First-principles data

Q: What does DFT-PBEsol give for Pb9SnBi2 in P4/mmm (on the lattice of In9SnBi2) (remark: doubtful: the k-mesh, or the interpolation on it, may be too coarse)?
A: The DOS within ~0.4 eV of E<sub>F</sub> is 0.464 states/eV per atom.

Q: What does DFT-PBEsol give for NbAg3 in Fm-3m?
A: The DOS within ~0.2 eV of E<sub>F</sub> is 0.434 states/eV per atom, the mean magnitude of the group velocity on the Fermi surface is 3.977 10⁵ m/s, the VRH shear modulus G is 38.55 GPa, the Hill-averaged Young's modulus is 106.5 GPa, the elastic stiffness constant C<sub>11</sub> is 160.4 GPa and the elastic stiffness constant C<sub>12</sub> is 145.5 GPa.

Task: estimate the WC result for Rb2AgAuH6 in I4/mmm.
Answer: hole conductivity effective mass (directional harmonic mean) 0.314 mₑ, VRH shear modulus G 11.80 GPa, Hill-averaged Young's modulus 28.43 GPa, elastic stiffness constant C<sub>11</sub> 31.62 GPa and elastic stiffness constant C<sub>12</sub> 4.14 GPa

Q: What does DFT-PBEsol give for tetragonal PtRu<sub>8</sub> in I4/mmm (remark: doubtful: two programs disagree under PBEsol)?
A: The extinction coefficient at 589 nm is 6.108 and the extinction coefficient at 193 nm is 2.370.